DFT results

Crystal	Space group	Functional	Formation energy [eV/atom]	measured
B₃CrO₆	P6₃/mmc, no. 194	r²SCAN+U	-2.5	-
CuLu₂PS₂	C2, no. 5	r2SCAN meta-GGA	-1.7	-
Sr(N3)2	I41/amd	r2SCAN meta-GGA	-0.1	Sr(N3)2 (Fddd): formation enthalpy 0.0105 eV/atom
C₂LiN₃Si₄	C222₁, no. 20	r2SCAN meta-GGA	-0.8	-
TiNi₆Al intermetallic	P4/mmm, no. 123	r2SCAN meta-GGA	-0.4	-
chromium vanadium sulfide Cr₃VS₄	P1̄, no. 2	r2SCAN meta-GGA	-1.0	-
Ti3VFe2P3	Amm2	r2SCAN meta-GGA	-1.0	-
osmium zinc boride Os₆ZnB₃	P6̄m2, no. 187	DFT (PBE)	-0.1	-
BrCaClF₂Sr	P4mm, no. 99	r²SCAN+rVV10	-3.5	-
ThPtSn	F-43m	r2SCAN meta-GGA	-1.2	-
Y(OH)F₂·H₂O	Pbcm, no. 57	r²SCAN+rVV10	-2.5	-
α-MnO₂	-	r²SCAN+rVV10	-2.0	MnO2 (pyrolusite, β, P42/mnm): formation enthalpy -520.03 kJ/mol